Compound	Space group	Case	Theory	Remark	Result
monoclinic zirconium dioxide	-	As at the Zr position	r2SCAN with HSE06 band edges	-	zero-phonon line for hole capture in charge state 0 2.71 eV; Franck–Condon shift for hole capture at charge 0 1.71 eV; mean phonon energy Eph for capture of a hole by the 0 charge state 40 meV; Huang–Rhys factor S (lower bound, hole capture, q = 0) 42.9; classical barrier for nonradiative hole capture in charge state 0 0.15 eV; emission maximum assuming radiative hole capture by a center of charge 0 1.00 eV
Ge1 Li2 S4 Sr1	I-42m	Ge on the Li site	r2SCAN with HSE06 band edges	further charges may be stable	zero-phonon line for hole capture in charge state 0 2.53 eV; Franck–Condon shift for hole capture at charge 0 0.93 eV; mean phonon energy Eph for capture of a hole by the 0 charge state 20 meV; Huang–Rhys factor S (lower bound, hole capture, q = 0) 45.7; classical barrier for nonradiative hole capture in charge state 0 0.68 eV; emission maximum assuming radiative hole capture by a center of charge 0 1.60 eV
Ge1 O6 Sr1 Te1	P312	Ge on the Te site	r2SCAN with HSE06 band edges	further charges may be stable	zero-phonon transition energy for electron capture by the q = -1 defect 2.19 eV; relaxation energy for electron capture in charge state -1 1.28 eV; avg. phonon energy (e⁻ capture at q = -1) 54 meV; lower-bound estimate of the Huang–Rhys parameter S for electron trapping in charge state -1 23.6; classical activation energy for non-radiative electron capture by a centre of charge -1 0.16 eV; emission maximum assuming radiative electron capture by a center of charge -1 0.91 eV
N1 O1 S2 Y3	C2/m	Mn at the Y position, 4i Wyckoff site with reduced coordinates (0.39, 0, 0.06)	r2SCAN with HSE06 band edges	-	zero-phonon line for hole capture in charge state -1 1.79 eV; Franck–Condon shift for hole capture at charge -1 0.88 eV; mean phonon energy Eph for capture of a hole by the -1 charge state 42 meV; Huang–Rhys factor S (lower bound, hole capture, q = -1) 21.2; classical barrier for nonradiative hole capture in charge state -1 0.23 eV; emission maximum assuming radiative hole capture by a center of charge -1 0.91 eV
strontium gallate	P21	Sr on the Ga site, crystallographic site 2a located at 0.27, 0.34, 0.2	r2SCAN with HSE06 band edges	further charges may be stable	zero-phonon transition energy for electron capture by the q = 0 defect 2.73 eV; relaxation energy for electron capture in charge state 0 1.25 eV; avg. phonon energy (e⁻ capture at q = 0) 48 meV; lower-bound estimate of the Huang–Rhys parameter S for electron trapping in charge state 0 25.8; classical activation energy for non-radiative electron capture by a centre of charge 0 0.44 eV; emission maximum assuming radiative electron capture by a center of charge 0 1.48 eV
Lu2SiO5	P21/c	O vacancy, site 4e at 0.4 0.7 0.5	r2SCAN with HSE06 band edges	further charges may be stable	zero-phonon transition energy for electron capture by the q = +1 defect 3.40 eV; relaxation energy for electron capture in charge state +1 1.32 eV; avg. phonon energy (e⁻ capture at q = +1) 67 meV; lower-bound estimate of the Huang–Rhys parameter S for electron trapping in charge state +1 19.6; classical activation energy for non-radiative electron capture by a centre of charge +1 0.82 eV; emission maximum assuming radiative electron capture by a center of charge +1 2.08 eV
pre-perovskite PTO	-	F at the O position, 8h site at (0.26, 0.55, 0)	r2SCAN with HSE06 band edges	further charges may be stable	zero-phonon line for hole capture in charge state 0 2.93 eV; Franck–Condon shift for hole capture at charge 0 0.77 eV; mean phonon energy Eph for capture of a hole by the 0 charge state 79 meV; Huang–Rhys factor S (lower bound, hole capture, q = 0) 9.8; classical barrier for nonradiative hole capture in charge state 0 1.50 eV; emission maximum assuming radiative hole capture by a center of charge 0 2.16 eV
Ba2 Bi1 Mg1 Sb1	Cmc21	Ba-site vacancy, crystallographic site 4a located at 0, 0.03, 0	r2SCAN+rVV10 with HSE06 band edges	-	zero-phonon transition energy for electron capture by the q = -1 defect 0.92 eV